First-principles data

| compound | space group | case | functional | remark | result |
|---|---|---|---|---|---|
| O/Ru(0001) at θ = 1/4 ML, hcp hollow sites, (2×2) | - | band of the bend of CH bonded to two C and Ru (mixed with the skeletal bend at CH bonded to two C and Ru; the 4th highest in wavenumber of 5 such; 11 modes per cell) at the reacting site after the step RuCp2 → C10H9Ru* + H* (RuCp2 dissociates at a C-H bond of a ring), 1.0 nm² per periodic cell | rev-vdW-DF2 | such values missed their lab check in r2SCAN+rVV10; the product may have lower forms | harmonic freq. (intensity-weighted avg.) 807 cm-1 |
| hydroxylated (101) face of α-cristobalite SiO2 with 4.9 OH nm⁻² present as single silanols | - | band of the antisymmetric Si-C stretch of CH3 bonded to Si (mixed with the rock of CH3 bonded to Si; 2 modes per cell) at the reacting site before the step O-SiMe3* + AlCl3 → O-AlCl2* + SiMe3Cl (earlier: SiMe3(NMe2) binds at O-H and loses NMe2 as HNMe2), 1.6 nm² per periodic cell | r²SCAN+rVV10 | such values missed their lab check in r2SCAN+rVV10; less sure, as it couples to atoms that were held | harmonic freq. (intensity-weighted avg.) 691 cm-1; harmonic wavenumber after deuteration (H → D) 555 cm-1 |
| missing N atom near the interface of a HfO2 film on GaN(0001) | - | interface 2: N-polar GaN(000-1) against HfO2, site 3.5 Å into GaN with 4 Ga neighbours | HISS | one site in one model; a metastable level in HSE06; the same calculation in HSE06 missed its lab check | defect transition level (+3/+2) above E_V of GaN 1.28 eV; defect transition level (+2/+1) above E_V of GaN 1.17 eV; defect transition level (+1/0) above E_V of GaN 3.85 eV; defect transition level (0/-1) above E_V of GaN 3.56 eV |
| one Ga adatom on TiN(111) fully covered with NH at the bulk-continuation N sites | - | - | r²SCAN+rVV10 | an idealized termination | adatom–N bond length (shortest) at the most stable site 2.16 Å; adatom height at the lowest-energy site, relative to the outermost atom of the clean surface 0.43 Å; Bader charge at the lowest-energy site 0.63 e; abs(m_s) of the adatom from Hirshfeld partitioning, lowest-energy adsorption site 0.00 Bohr magnetons |
| interstitial oxygen in amorphous InGaZnO4 | - | at a site where it rests at charge 0 as a peroxide ion, with O bonded to Ga at 2.00 Å, Zn at 2.28 Å, and O bonded to Ga at 1.93 Å, Zn at 2.14 Å, In at 2.43 Å | DFT-r2SCAN | a learned potential made the glass; not checked against measurements, and a related check on crystals missed; a single hole may be bound too weakly; one site in one model | defect correlation energy U_eff 0.02 eV |
| amorphous Ga-Zn mixed oxide with a molar Ga-to-Zn ratio of 2:1 | - | Ga atom (bonded to 5 O; 3.98 Å from the defect) at an O vacancy (charge +2; the missing O was bonded to 3 Ga; nearest metals Ga at 2.5 Å, Ga at 3.3 Å, Zn at 3.3 Å, Zn at 3.4 Å and Ga at 3.5 Å) | LAK on r²SCAN geometries | such values missed their lab check; a learned potential made the glass; includes a lasting rearrangement of the glass | C_Q(⁷¹Ga) 21.1 MHz |
| amorphous Ga2O3 | - | O atom (bonded to 3 Ga; 2.65 Å from the defect) (the lower in coupling of 2 such) at an O vacancy holding one H (charge +1; as H on metal; the missing O was bonded to 3 Ga; nearest metals Ga at 1.9 Å, Ga at 1.9 Å, Ga at 2.2 Å, Ga at 3.2 Å and Ga at 3.4 Å) | DFT-r2SCAN | such values missed their lab check; a learned potential made the glass; the sign means little, as η is near 1 | NQCC C_Q for ¹⁷O -4.51 MHz; quadrupolar asymmetry parameter η_Q 0.92 |
| bare rutile-phase GeO2(110) slab | - | reaction Ge* + 2 Al(CH3)3(g) → [2 Al in Ge's place, with 2 CH3 adsorbed]* + Ge(CH3)4(g) at a top Ge atom (originally bonded to 5 O), 1.43 nm² slab cell | r²SCAN+rVV10 | not checked against measurements; a state may be metastable; sensitive to the slab's thickness | reaction energy for the conversion step -8.75 eV |
| TiSi2 | Cmcm, No. 63 | vacancy-mediated migration of W, substituting for Ti, with an Ti vacancy partner, cell setting a < c < b | optB86b-vdW on r²SCAN geometries | not checked against measurements | impurity–vacancy binding energy (positive if attractive) 0.26 eV |
| O-covered W(110) (0.50 ML, threefold sites, 2×1) | - | surface W atom (bonded to 2 O and 10 W, and to N of the adsorbate; 1.1 Å below the adsorbate-free surface's top heavy atom) beside the adsorbed product of the step N2H4 → NHNH2* + H* (N2H4 dissociates at a bond to H), at a coverage of 0.88/nm² | RPBE ΔSCF on r²SCAN+rVV10 geometries | its lab check passed, but had no case like this; the product may have lower forms | W 4f7/2 BE (vs. E_F, one-point calibration to experiment) 31.81 eV; E_B(W 4f7/2) − E_B(substrate W 4f7/2) 0.42 eV |
| a free-standing (001) film of 2 cation layers cut from polar orthorhombic (Pca21) ZrO2 | - | polar axis c, with 2 H2O taken up on each face per 27 Å² cell | PBEsol on r²SCAN+rVV10 geometries | not checked against measurements | parent-crystal ΔE vs. bulk monoclinic (P21/c) 52.3 meV per cation |
| amorphous Ti72Al18N10 | - | melt-quenched | DFT-PBEsol | one sample is partly crystalline; a learned potential made the glass | D(E_F) 1.0 states/(eV atom) |
| HCOOH(a) → HCOO(a) + H(a) on Ir(111) precovered with 1.9 hexafluoroacetylacetonato ligands/nm² | - | 1.61 nm² cell, hfac: hexafluoroacetylacetonate | harmonic transition-state theory on rev-vdW-DF2 | this method missed its lab check on clean surfaces' barriers | log10 of the forward rate coefficient in s⁻¹ at 200 °C 9.1; log10 of the forward rate coefficient in s⁻¹ at 300 °C 9.8; log10 of the forward rate coefficient in s⁻¹ at 400 °C 10.2; log10 of the reverse rate constant in s⁻¹ at 300 °C, per site at unit coverages 4.9 |
| aqueous cleavage of the Si-H bond of SiH-H on an edge of a ten-atom cage cut from silicon and capped with H, as on a (100) face (a cluster model of silicon) by F⁻ with NH4⁺ | - | 1 M pre-complexed etchant, +3 explicit H2O, direct reaction, no adduct formed | ωB97M-V/C-PCM//B3LYP-D4 | this method missed its lab check; a lower path may exist | Gibbs energy of activation at 25 °C taken as the largest increase from the reactants or any preceding minimum 102.0 kJ/mol; base-10 logarithm of the per-bond Eyring rate in s⁻¹ at 25 °C and a pre-associated etchant concentration of 1 mol L⁻¹ -5.1 |
| calcium- and silicon-codoped wurtzite AlN, with 16.7% and 16.7% of cation sites occupied, respectively | - | (0001)-oriented film at +2% biaxial strain, single Al32Ca8Si8N48 special quasirandom structure, lowest unconstrained polarization-switching path found for 48 formula units | r²SCAN+rVV10 | - | volume per cation at the transition state 22.78 Å^3; ratio of lattice constants c/a at the transition state 1.541; theoretical E_g (at the transition state) 2.88 eV |
| Ge(110), with one H on each top Ge atom | - | etch step (*Ge)(*GeH)2GeF + HF(g) + HF(g) → (*GeH)2GeF2 + *GeH + HF(g) (HF breaking the Ge-Ge back bond, with a second HF as the proton's relay), 1.36 nm² cell | r²SCAN+rVV10 | the relay never takes the proton | ZPE correction to E_a (adsorbed state → TS) -0.10 eV; change in zero-point energy from the separated reactants to the transition state 0.04 eV |
| SiMe3(NMe2) adsorbed on AlN(0001), with three F for every four top Al atoms | - | coverage 1.00 per nm², intact | RPBE-D3//r²SCAN+rVV10 | not checked against measurements; the slab has an unscreened polarization field; a bond of the surface opens | E_ads (negative for stable adsorption) -2.06 eV |
| amorphous In-Ga mixed oxide with a molar In-to-Ga ratio of 1:5 | - | 108 O atoms, quenched structure 6, no defects | DFT-r2SCAN | not checked against measurements; a learned potential made the glass | initial-state contribution to the oxygen 1s binding-energy shift, averaged over the 6 atoms bonded to 2 Ga and referenced to the average of all oxygen atoms -0.80 eV; initial-state contribution to the oxygen 1s binding-energy shift, averaged over the 43 atoms bonded to 3 Ga and referenced to the average of all oxygen atoms 0.14 eV; mean O 1s core-level binding-energy shift in the initial-state approximation for the 5 sites coordinated by 2 In and 1 Ga, referenced to the mean of all O sites -0.22 eV; mean O 1s core-level binding-energy shift in the initial-state approximation for the 4 sites coordinated by 2 In and 2 Ga, referenced to the mean of all O sites 0.41 eV; mean O 1s core-level binding-energy shift in the initial-state approximation for the 46 sites coordinated by 1 In and 2 Ga, referenced to the mean of all O sites -0.06 eV; mean O 1s core-level binding-energy shift in the initial-state approximation for the 3 sites coordinated by 1 In and 3 Ga, referenced to the mean of all O sites 0.39 eV |
| the gas-phase protolysis SiH(N(CH3)2)3 + HCOOH → Si(N(CH3)2)3(OCHO) + H2 | - | - | transition-state theory with Eckart tunneling on PW6B95-D3(BJ)//ωB97X-D3(BJ) | the same calculation in ωB97M-V missed its lab check on rates | log10(k_∞/cm³ molecule⁻¹ s⁻¹) at 100 °C -30.7; log10(k_∞/cm³ molecule⁻¹ s⁻¹) at 200 °C -27.5; log10(k_∞/cm³ molecule⁻¹ s⁻¹) at 300 °C -25.4; log10(k_∞/cm³ molecule⁻¹ s⁻¹) at 400 °C -23.9 |
| gas-phase dissociative ionization e⁻ + CrO2(OH)(OiPr) → CrO2(OH)⁺ + OiPr + 2 e⁻ | - | - | r²SCAN-D4//ωB97X-D3(BJ) | not checked against measurements | reaction threshold energy from thermochemistry at 0 K 13.46 eV |
| Ta5N6 | P63/mcm | interstitial Sb | DFT-r2SCAN | not checked against measurements; the ideal crystal is unstable in this method; it pushes an atom of Ta off its site | heat of solution of Sb from bulk antimony 7.36 eV |
| monoclinic HfO2 | P2_1/c, No. 14 | nearest-neighbor F_O–S_O pair, charge 0, spin 1/2, on the O site with 3 Hf at a mean 2.08 Å and the O site with 3 Hf at a mean 2.08 Å, about C1 symmetry, nucleus: Hf with 7 O at 2.04 to 2.27 Å, 5.61 Å from the atom with the most spin | r²SCAN on HSE06 geometries | hardly checked against measurements for such a metal; this charge is never the stable one; the orbital term is left out, and may be large; the isotropic part lacks core polarization | Hf-177 isotropic HFCC 9.85 MHz; axial part (A∥ − A_iso)/2 of the ¹⁷⁷Hf hyperfine tensor -0.28 MHz |
| the aqueous cleavage of the Si-Ge bond of SiH3-GeH3 (a cluster model of SiGe) by HF with H3O⁺ | - | 3 further explicit waters, etchant at 1 mol/L, its parts already together, direct path with no adduct | r²SCAN-D4/SMD//B3LYP-D4 | this method missed its lab check | Gibbs free energy of the reactant complex relative to the separated reactants at 25 °C 29.5 kJ/mol; Gibbs energy at 25 °C of the activated complex (formation of Si–F, rupture of Si–Ge, 3 hydrogen transfers) taking the separated reactants as zero 118.2 kJ/mol; ΔG of the product complex vs. separated reactants (25 °C) -39.6 kJ/mol |
| c-BN | - | point defect Mn_B, spin-polarized, total moment 2 μB at charge state +2 and 1 μB at charge state +1 | DFT-HSE06 | - | ΔQ in the one-dimensional configuration coordinate diagram (+2/+1) 0.38 amu^½ Å; maximum atomic displacement between charge states +2 and +1 0.03 Å |
| surface reaction Ti(CH3)Cl3* → Ti(CH2)Cl3* + H* over Al-terminated Al3Ti(110) with a preadsorbed H density of 17.1 per nm² | - | slab cell with a surface area of 1.4 nm² | harmonic transition-state theory on rev-vdW-DF2 | this method missed its lab check on clean surfaces' barriers; the search may have missed a lower arrangement of the layer; a lower path may have been missed; any barrier to entering the layer is left out; may be too fast, as any rise to the separated fragments isn't counted | log10(reaction probability per collision from the gas) at 300 °C, site blocking by the layer ignored -5.5 |
| V_O+H complex in a-GaSnO with Ga:Sn = 1:1 | - | no. of sampled sites that can trap electrons: 6, Fermi level position: CBM | DD-PBE0 | a learned potential made the glass; not checked against measurements | fraction of sites for which q = +1 is the stable charge state 50 %; fraction of sites for which q = -1 is the stable charge state 50 % |
| Ru substituting for Al at the coincidence interface of Al3Sc(111) with Ru(0001) | - | one solute per 0.87 nm² of interface, lattice-matched at 3:13 surface cells with a 16.1° twist, mismatch strain of 2.7% and 2.7% taken up by Ru | RPBE | not checked against measurements; an idealized interface, with no sites tried inside the Ru | impurity segregation energy at the most favourable site with respect to a substitutional lattice site in bulk Al3Sc (negative = exothermic) 0.10 eV |
| attack by H2PO4⁻(aq) on the SiON model cluster Si(OSiH3)2(NH2)-NHSiH3 with rupture of the Si–N bond | - | 3 extra explicit H2O, [etchant] = 1 M, associative pathway | PBE0-D3(BJ)/SMD//B3LYP-D4 | this method missed its lab check | Gibbs free energy of the reactant complex relative to the separated reactants at 25 °C 10.4 kJ/mol; ΔG of the first intermediate (adduct) vs. separated reactants at 25 °C -17.3 kJ/mol; Gibbs free energy of the second transition state (H transfer) relative to the separated reactants at 25 °C 11.5 kJ/mol; G(INT2, adduct) − G(separated reactants) at 25 °C 5.9 kJ/mol; ΔG‡ for Si-N bond cleavage via TS3 measured from the separated reactants at 25 °C 26.4 kJ/mol; ΔG of the product complex vs. separated reactants (25 °C) -52.0 kJ/mol |
| HfSiO4 | I41/amd | F on O's site next to a vacancy of Hf, charge 0, spin 1/2, about C1 symmetry, nucleus: O with 1 Si at 1.61 Å and 2 Hf at 2.13 to 2.27 Å, 2.73 Å from the atom with the most spin | DD-PBE0 on HSE06 geometries | this charge is never the stable one | ¹⁷O isotropic hyperfine coupling constant -1.75 MHz; ¹⁷O dipolar hyperfine coupling T (A∥ = a_iso + 2T) -4.44 MHz; spin density integrated over the atom's Voronoi cell 0.022 electrons |
| product complex of the gas-phase protolysis RuCp2 + HBr → RuCpBr + CpH | - | spin singlet | PW6B95-D3(BJ)//ωB97X-D3(BJ) | not checked against measurements | enthalpy relative to the separated reactants at 298 K 32.0 kJ/mol |
| Sn/Rh(100), single adatom at a close-packed step | - | - | DFT-PBEsol | the same calculation in r2SCAN+rVV10 missed its lab check on metal adatoms | adatom binding energy at the foot of the step, relative to the free atom (negative if bound) -6.075 eV |
| Hf-N scission by HF at an oxidized Hf nitride surface (aqueous, cluster model Hf(OH)3-NH2) | - | 3 additional explicit H₂O, etchant at 1 mol L⁻¹, path starting with binding of the new group at the metal center | DLPNO-CCSD(T)/CBS//B3LYP-D4 plus ωB97M-V/SMD solvation | this method missed its lab check; the change with temperature is unreliable; the metal has fewer neighbors than in many solids, so may react far more easily than its film; the metal may hold too few waters; ωB97M-V's barriers on metals are below measured ones | decadic logarithm of the Eyring–Polanyi rate per bond in s⁻¹ at 80 °C with etchant at 1 mol dm⁻³ 4.6 |